First-principles data

Formula; System; Functional; Remark; Result
OH-terminated α-cristobalite SiO2(101) (4.9 single silanols/nm²); "etch step (*O)2SiF2 + HF(g) + NH3(g) → (*O)SiF3 + *OH + NH3(g) (HF breaking the Si-O back bond, with NH3 as the proton's relay; once the site has reacted with 1 HF), 1.63 nm² supercell"; ωB97M-V//r²SCAN+rVV10 with a CCSD(T) cluster correction; "r2SCAN+rVV10 missed its lab check on barriers; a higher saddle may lie on the way"; "activation energy from the adsorbed state 0.57 eV; energy of the transition state relative to the isolated reactants -0.76 eV; Ea,reverse relative to an intermediate 0.51 eV; overall energy barrier, desorption included (largest energy rise from any state to any later state) 1.03 eV"
Cl/Ge(001)-(2×1); "reaction SiH2Cl2(g) + Cl* → H* + SiHCl3(g) (exchange with a surface group; the two bonds swap partners) at a surface Ge atom, 2.56 nm² supercell"; ωB97M-V//r²SCAN+rVV10 with a CCSD(T) cluster correction; not checked against measurements; "activation energy from the adsorbed state 1.50 eV; apparent activation energy (TS relative to the separated reactants) 1.22 eV; energy barrier of the reverse surface reaction, from adsorbed products 1.84 eV; overall activation energy, largest rise from any state to a later one, with desorption included 1.50 eV"